Within DFT (r2SCAN), interstitial Si (Siᵢ) in alpha-quartz silicon(IV) oxide (net charge +2 e) is found to have a q_Bader(O) for one atom 1.5 Å from the defect center of -1.63 e, a q_Bader(Si) for one atom 1.6 Å from the defect center of 3.21 e, a q_Bader(Si) for one atom 1.9 Å from the defect center of 1.70 e, a mean Bader charge per atom for 2 O atoms lying 2.1 Å from the defect center of -1.61 e, a q_Bader(O) for one atom 2.3 Å from the defect center of -1.60 e and a q_Bader(Si) for one atom 2.7 Å from the defect center of 3.22 e.
Within r²SCAN on r²SCAN+rVV10 geometries, a surface O atom (bonded to 2 Hf, and to Hf of the adsorbate; accepting an H bond from O; 0.6 Å below the adsorbate-free surface's top heavy atom) beside intact adsorbed HfBr4 on OH-terminated m-HfO₂(-111) (terminal OH: 2.3 nm⁻², bridging OH: 2.3 nm⁻²) (adsorption density 0.76 nm⁻²) (remark: at best metastable, as a reacted form is lower; a bond of the surface opens) is found to have an O Bader charge (ground state) of -1.29 e and a net Bader charge of the core-ionized oxygen atom, core-hole charge included of -0.80 e.